Task: estimate the DFT-r2SCAN result for the fcc Cu(111)/Si (12 atoms/nm²)/fcc Cu(111) interface (listed from the bottom up, close-packed rows parallel, the two leads twinned) (remark: an idealized interface; a lower structure may exist).
Answer: mean Bader charge of the interlayer's Si atoms 0.08 e and nearest-neighbor Si-Cu distance (shortest) 2.45 Å